First-principles data

| Crystal | Space group | Case | Functional | Remark | Result |
|---|---|---|---|---|---|
| Y3Sc2In2N7 | #160 | H_i^×, simulation box of 42 atoms | DFT-HSE06 | doubtful | total spin moment per cell 0.500 μB; highest spin moment of any atom 0.058 μB |
| NaAsS2 | #9 | Cl_S (4-fold site), site fraction 1/16 | MGGAC | - | total spin moment per cell 1 μB; highest spin moment of any atom 0.344 μB |
| Na3TeH | P63/mmc | As substituting for Te, 1 in 6 | M05-2X | - | total spin moment per cell 1 μB; highest spin moment of any atom 0.404 μB |
| GeCu2O4 | #15 | F_O, site fraction 1/16 | PBEsol0 | doubtful | total spin moment per cell 0.000 μB; highest spin moment of any atom 0.762 μB |
| Y2VPO8 | #119 | F_O (next to 1 P), site fraction 1/24 | r2SCAN+D3(BJ)-ATM | - | total spin moment per cell 1 μB; highest spin moment of any atom 0.674 μB |
| SrNi6P2 | #123 | Vac_Ni^× (12-fold site), simulation box of 36 atoms | DFT-r2SCAN | doubtful | total spin moment per cell 6.85 μB |
| MnC6N6H8O2 | C2/m | neutral O vacancy, 46-atom cell | DFT-r2SCAN | - | total spin moment per cell 10 μB; highest spin moment of any atom 4.370 μB |
| MgGa2SnN4 | I-42m | In substituting for Sn, 1 in 4 | DFT-r2SCAN | doubtful | total spin moment per cell 0.402 μB; highest spin moment of any atom 0.082 μB |
| In4Ga4Se7Te | Pm | Pb substituting for In (site 1 of 4), 12.5% Pb | r2SCAN+D3(BJ) | doubtful | total spin moment per cell 0.185 μB; highest spin moment of any atom 0.033 μB |
| Al2GaB3N6 | #157 | Vac_B^×, simulation box of 36 atoms | DFT-PBEsol | - | total spin moment per cell 1.022 μB; highest spin moment of any atom 0.293 μB |
| KNaSr2Br6 | R3 | neutral Br vacancy (site 2 of 2), 30-atom cell | MVS | - | total spin moment per cell 1.012 μB; highest spin moment of any atom 0.039 μB |
| β-FeSi2 | - | Li_Si (site 1 of 2), site fraction 1/16 | DFT-PBEsol | - | total spin moment per cell 1.001 μB; highest spin moment of any atom 0.443 μB |